With DD-r2SCANH+SOC, we obtain for Ba4Hf3O10 (I4/mmm, #139) a calculated bandgap energy of 6.2 eV.
Calculations on full-Heusler TiRu2Ge with r2SCAN (remark: without LO-TO splitting) yield a highest optical phonon frequency at Γ of 254 cm^-1.
With evGW0@r2SCAN, we obtain for In4GaP4Sb (Imm2) (at 3 GPa) a calculated minimum vertical band gap of 1.087 eV.
Calculations on scheelite strontium tungstate (-0.8% uniaxial strain along [110]) with TASK yield a calculated minimum vertical band gap of 5.506 eV.
With PBEsol, we obtain for Cu3Zn (P-6m2, #187) a density of states within about 0.2 eV of the Fermi energy of 0.303 states/eV per atom, a mean magnitude of the group velocity on the Fermi surface of 9.713 10⁵ m/s, a Drude plasma energy ħω_p averaged over directions of 8.323 eV, an ab-plane unscreened plasma frequency of 8.126 eV, a c-axis unscreened plasma energy of 8.703 eV and an orientationally averaged ρλ figure of merit of 7.326 10⁻¹⁶ Ω m².
Calculations on CrWSi4 (F222, #22) with HSE06 (remark: doubtful: the cell and its end members may not have kept one structure) yield a formation energy referenced to the Fddd phases of CrSi2 and WSi2 of 28.43 meV/atom.
Calculations on Rb2KIrF6 (Fm-3m, #225) with HSE06 yield a calculated bandgap energy of 4.7 eV.
With PBEsol, we obtain for MoRuIrO6 (P3m1, #156) (-0.5% biaxial strain in the (0001) plane) (remark: without LO-TO splitting) a highest optical phonon frequency at Γ of 600 cm^-1.
Calculations on GaAlB2N4 (Pm, #6) (-1.5% biaxial strain in the (010) plane) with HSE06 yield a calculated bandgap energy of 5.5 eV.
Calculations on Ti2TaSb (P4/mmm, #123) (on the lattice of Ti2TaBi) with HSE06 yield a density of states within about 0.2 eV of the Fermi energy of 0.565 states/eV per atom.
With PET-MAD-S 1.6 (machine-learned potential), we obtain for PtPd2Au (P4/mmm, #123) (remark: without LO-TO splitting) a highest optical phonon frequency at Γ of 196 cm^-1.
Calculations on Nb2Ti2C3 (R3m, #160) (on the lattice of Nb2V2C3) with r2SCAN+rVV10+SOC yield a calculated bandgap energy of 0.0 eV.
Calculations on KGaH2 (Cmcm, #63) with PET-OMAD-S (machine-learned potential) (remark: without LO-TO splitting) yield a highest optical phonon frequency at Γ of 1589 cm^-1.
With r2SCAN, we obtain for SrAuO2 (C2/m, #12) a cell volume per atom of 16 Å³ per atom.
Calculations on Cd4SnSe2Te3 (R3m, #160) with r2SCAN yield a ΔEf of -0.5 eV per atom.
Calculations on CdMg3ZnS2Te3 (Cm) with r2SCAN yield a hole effective mass (harmonic mean over directions) of 0.644 m_e, a max. Γ phonon freq. (computed cell) of 345.9 cm^-1 and a formation energy referenced to the Cm phases of CdZn4S2Te3 and CdMg4S2Te3 of 36.79 meV/atom.
Calculations on HfZr4Ag (P4/mmm) with PBEsol yield an elastic constant C33 of 141.7 GPa, an elastic constant C44 of 57.29 GPa, a Drude plasma energy ħω_p averaged over directions of 3.616 eV, an ab-plane unscreened plasma frequency of 3.970 eV, an orientationally averaged ρλ figure of merit of 12.54 10⁻¹⁶ Ω m² and an in-plane ρλ product of 10.24 10⁻¹⁶ Ω m².
With HSE06, we obtain for Cs2BaCd2Se4 (C2/m, #12) (+1.2% uniaxial strain along [100]) a calculated bandgap energy of 2.4 eV.
Calculations on AuIn4AlSe8 (P-42m, #111) with PBEsol yield a cell volume per atom of 27 Å³ per atom.
With r2SCAN, we obtain for Ca2Zr3O8 (C2/m, #12) a lowest optical phonon frequency at Γ (imaginary shown as negative) of 108.8 cm^-1, a mean electronic dielectric constant ε∞ of 3.727 and a polarization-averaged long-wavelength refractive index of 1.931.
With HSE06, we obtain for Pd2In3 (P-3m1, #164) (+2.4% uniaxial strain along [0001], other dimensions held) (remark: doubtful: the k-mesh, or the interpolation on it, may be too coarse; without LO-TO splitting) a highest optical phonon frequency at Γ of 160 cm^-1.
With r2SCAN, we obtain for Al5BN6 (P31m, #157) (+2% uniaxial strain along [0001]) an average transverse strain of -0.362 %.
Calculations on Sn3GeO8 (C2/m) with PBEsol yield a cell volume per atom of 11 Å³ per atom.
With PET-MAD-S 1.6 (machine-learned potential), we obtain for HfRu2As2 (I4/mmm) a ΔEf of -0.4 eV per atom.